Computed values

RPBE//r²SCAN+rVV10 gives the ligand transfer F* + BCl3 → Cl* + BFCl2, which hands Cl to a top Si atom (originally bonded to 3 O and 1 F) on amorphous SiO$_{2}$ with 4.1×10¹⁴ F atoms/cm² (surface unit cell of 1.45 nm²) (remark: r2SCAN+rVV10 missed its lab check on barriers; one patch of a glass that a learned potential made) a forward activation barrier starting from the adsorbed reactant of 1.37 eV, a transition state energy with respect to the separated reactants of 1.71 eV, a backward barrier from the adsorbed product state of 1.60 eV and an overall activation barrier including product desorption (maximum energy increase from any state to a subsequent one) of 1.71 eV.